Computed values

r2SCAN gives MgP2 [P43212] (at 600 K) a κL along a in a single 100 nm grain of 3.4 W m-1 K-1, an intragranular κ_lat along the b axis (grain size 100 nm) of 3.4 W m-1 K-1 and an intragrain lattice thermal conductivity along c for a grain size of 100 nm of 2.1 W m-1 K-1.
r2SCAN+rVV10 predicts that ordered Ba0.25Sr0.75S [No. 123] (temp. 300 K) has a κL along a in a single 100 nm grain of 4.3 W m-1 K-1, an intragranular κ_lat along the b axis (grain size 100 nm) of 4.3 W m-1 K-1 and an intragrain lattice thermal conductivity along c for a grain size of 100 nm of 2.7 W m-1 K-1.